vdW-DF-cx gives a neutral K vacancy in KYOS [Pmm2] (32-atom cell, from the pure elements) (remark: doubtful: it includes the strain energy of another functional's geometry) a formation energy of 2.4 eV. SevenNet-0 (machine-learned potential) predicts that a neutral Cu vacancy (site 1 of 2) in Cu2O [Cmme] (under +2.4% of biaxial strain in the (110) plane, 24-atom cell, O-rich) has a formation energy of -0.3 eV. PET-OMat-S+D3(BJ) (machine-learned potential) predicts that a neutral Se-on-S antisite (next to 3 Zr) in ZrSnS2Se2 [P3m1] (24-atom cell, from the pure elements) has a formation energy of 0.5 eV. PET-OMat-S (machine-learned potential) predicts that a neutral tin vacancy defect in PbSn2SSe2 [No. 164] (relative to the pure elements, supercell of 24 atoms) has a formation energy of 0.9 eV. LDA gives a neutral scandium vacancy defect (site 1 of 3) in YSc2N3 [No. 12] (relative to the pure elements, supercell of 24 atoms) (remark: doubtful: it includes the strain energy of another functional's geometry) a formation energy of 10.7 eV. PET-OMat-S (machine-learned potential) predicts that a neutral arsenic-on-gallium antisite defect (site 2 of 2) in ordered In0.25Ga0.5Al0.25As [No. 156] (relative to the pure elements, supercell of 32 atoms) has a formation energy of 1.6 eV. MACE-MPA-0 (machine-learned potential) gives a neutral oxygen vacancy defect in Cd2ZrO4 [No. 227] (relative to the pure elements, supercell of 28 atoms) a formation energy of 4.5 eV. PBEsol predicts that a neutral germanium vacancy defect in NaAlGe [No. 129] (relative to the pure elements, supercell of 24 atoms) (remark: doubtful: it includes the strain energy of another functional's geometry) has a formation energy of 1.5 eV. PBE+D3(BJ) gives a neutral oxygen vacancy defect (next to 3 Mo) in ordered W0.5Mo0.5O2 [No. 187] (relative to the pure elements, supercell of 24 atoms) a formation energy of 4.5 eV. r2SCAN gives a neutral gallium vacancy defect (site 2 of 6) in Ga6N5P [No. 8] (relative to the pure elements, supercell of 24 atoms) a formation energy of 6.2 eV. PBEsol gives a neutral silicon vacancy defect (next to 1 Si and 3 Sn) in ordered Sn0.25Si0.75 [No. 166] (32-site supercell, μ_Sn at the Sn-rich limit) a formation energy of 1.3 eV. SevenNet-l3i5+D3(BJ) (machine-learned potential) gives a neutral zirconium vacancy defect (4-fold site) in Zr2N2O [No. 11] (relative to the pure elements, supercell of 40 atoms) a formation energy of 10.5 eV.